1. Tm3N2 [P-3m1]: r2SCAN+rVV10 bulk modulus 120 GPa
2. K4HfO4(101) [P-1, triclinic]: r2SCAN surface energy 0.4 J/m2
3. ordered Zr0.5Ti0.5Si [Pmn21, orthorhombic]: PBEsol volume 16 Å³/atom
4. Bi2Se3 [Pnma]: HSE06+D3 formation energy -0.4 eV/atom; vs expt.: Bi2Se3 (R-3m): formation enthalpy = -140.2 kJ/mol (298 K)
5. Sc17CrIr6O36 [P1]: r2SCAN volume 12 Å³/atom
6. NaPd3B [P6/mmm], (0001) surface: r2SCAN work function 3.5 eV
7. CuPt2S4 [P2/m, monoclinic], neutral S monovacancy (V_{S}), S-rich: HSE06 formation energy 1.6 eV
8. Bi2SbTe [R-3m]: r2SCAN density 8.42 g/cm³, energy above competing phases 98 meV/atom, cohesive energy 2.37 eV/atom, states at Fermi level 0.75 per eV per atom